Computed values

formula & symmetry & system & functional & remark & result & lab value \\
\hline
Ge$_2$NbTa$_2$ & P4/mbm, no. 127 & - & DFT-PBEsol & - & density of states N(E) averaged over approximately E$_F$ ± 0.2 eV 0.561 states/eV per atom; isotropic shear modulus μ (Hill approximation) 94.72 GPa; Hill-averaged Young's modulus 245.5 GPa; C$_{11}$ 296.2 GPa; C$_{12}$ 154.8 GPa; C$_{13}$ 155.9 GPa & - \\
AuMgPtSc & P4mm, no. 99 & lattice parameters set to MgScIrPt values & rSCAN & - & density of states N(E) averaged over approximately E$_F$ ± 0.2 eV 0.391 states/eV per atom; mean carrier speed at the Fermi energy 7.747 10⁵ m/s & - \\
gamma-CuTi & P4/nmm, no. 129 & [100]–[001] shear strain: +1.5% & HISS & - & density of states N(E) averaged over approximately E$_F$ ± 0.2 eV 0.412 states/eV per atom; mean carrier speed at the Fermi energy 4.899 10⁵ m/s; energy relative to the unstrained structure 0.690 meV/atom; shear stress τ 1.131 GPa & - \\
Au$_2$CrO$_2$ & P$\bar{3}$m1, no. 164 & -1% (0001) biaxial strain & DFT (r2SCAN) & doubtful & density of states N(E) averaged over approximately E$_F$ ± 0.2 eV 0.373 states/eV per atom & - \\
Cu$_2$V$_3$ & I4/mmm, no. 139 & P = 9 GPa & hybrid DFT (HSE06) & - & density of states N(E) averaged over approximately E$_F$ ± 0.2 eV 0.495 states/eV per atom & - \\
Al$_3$LaPt & I4mm, no. 107 & - & DFT-PBEsol & - & density of states N(E) averaged over approximately E$_F$ ± 0.2 eV 0.519 states/eV per atom; isotropic shear modulus μ (Hill approximation) 46.52 GPa; Hill-averaged Young's modulus 120.6 GPa; C$_{11}$ 156.1 GPa; C$_{12}$ 52.10 GPa; C$_{13}$ 78.17 GPa & - \\
hcp Hf & P63/mmc & -0.5% biaxial strain in the (10-10) plane & DFT (r2SCAN) & - & density of states N(E) averaged over approximately E$_F$ ± 0.2 eV 0.664 states/eV per atom; mean carrier speed at the Fermi energy 4.636 10⁵ m/s; intraband plasma frequency ω$_p$ (isotropic average) 4.316 eV; mean ρ$_0$ × λ over crystal directions 13.95 10⁻¹⁶ Ω m²; energy relative to the unstrained structure 0.622 meV/atom; mean biaxial stress (tension positive) -1.076 GPa & - \\
TiMo2S5Se & P3m1 & - & DFT (LDA) & - & density of states N(E) averaged over approximately E$_F$ ± 0.2 eV 0.209 states/eV per atom & - \\
NbS$_2$Se$_2$W & P3m1, no. 156 & - & DFT (LDA) & - & density of states N(E) averaged over approximately E$_F$ ± 0.2 eV 0.486 states/eV per atom & - \\
palladium & - & +0.75% (111) biaxial strain & TPSS & - & density of states N(E) averaged over approximately E$_F$ ± 0.2 eV 2.225 states/eV per atom; mean carrier speed at the Fermi energy 2.885 10⁵ m/s; intraband plasma frequency ω$_p$ (isotropic average) 7.230 eV; basal-plane Drude plasma energy ħω_p 7.133 eV; intraband plasma frequency ω$_p$ (E ∥ c) 7.419 eV; mean ρ$_0$ × λ over crystal directions 4.297 10⁻¹⁶ Ω m² & unstrained Pd (Fm-3m): plasma energy 6.5 eV (crystalline, Drude fit), plasma energy 5.67 eV (from infrared Drude fit, optical), plasma energy 5.5 eV \\
Ag$_6$Al & C2/m, no. 12 & - & rev-vdW-DF2 & - & density of states N(E) averaged over approximately E$_F$ ± 0.2 eV 0.286 states/eV per atom & - \\
PtZnZr & Cmcm, no. 63 & - & DFT (r2SCAN) & - & density of states N(E) averaged over approximately E$_F$ ± 0.2 eV 0.490 states/eV per atom; intraband plasma frequency ω$_p$ (isotropic average) 4.411 eV; mean ρ$_0$ × λ over crystal directions 12.99 10⁻¹⁶ Ω m² & - \\
Co$_2$Ge$_2$Ni & R3m, no. 160 & - & r2SCAN+SOC & - & density of states N(E) averaged over approximately E$_F$ ± 0.2 eV 0.490 states/eV per atom & - \\
BaGe$_2$Rh$_3$ & P6/mmm, no. 191 & - & HISS & doubtful: differences from other cells or methods may come from unequal k-meshes, smearings or other settings & density of states N(E) averaged over approximately E$_F$ ± 0.2 eV 0.250 states/eV per atom & - \\
Ag$_2$Ca$_3$Si & P4/mmm, no. 123 & lattice parameters set to Ca$_3$Ag$_2$Ga values & AM05 & - & density of states N(E) averaged over approximately E$_F$ ± 0.2 eV 0.494 states/eV per atom & - \\
AgPd$_2$Sn & P4/mmm, no. 123 & - & r2SCAN+rVV10 & - & density of states N(E) averaged over approximately E$_F$ ± 0.2 eV 0.426 states/eV per atom & - \\